Simulation summary

Calculations on Cd5ZnS6 [Cm] with PET-OMat-S (machine-learned potential) yield a ΔEf of -0.67 eV per atom.
With PET-OMat-S (machine-learned potential), we obtain for PbSn9 [C2] a ΔEf of 0.04 eV per atom.
With DFT-PBEsol, we obtain for CoNiSi [F-43m] a ΔEf of -0.08 eV per atom.
With PBE+D3(BJ), we obtain for AlSbTe3 [R3m] a ΔEf of -0.23 eV per atom.
Calculations on Y4AlGaN6 [Cm] with SevenNet-l3i5 (machine-learned potential) yield a ΔEf of -1.27 eV per atom.
Calculations on Si2GeO6 [C2] with DFT-r2SCAN (remark: doubtful: it includes the strain energy of another functional's geometry) yield a ΔEf of -2.61 eV per atom.
Calculations on a nanosheet of NbSSe with DFT (LDA) (remark: doubtful: it includes the strain energy of another functional's geometry) yield a ΔEf of -1.02 eV per atom.
Calculations on Cs2InGaSe4 [I-42m] with DFT-PBEsol yield a ΔEf of -0.91 eV per atom.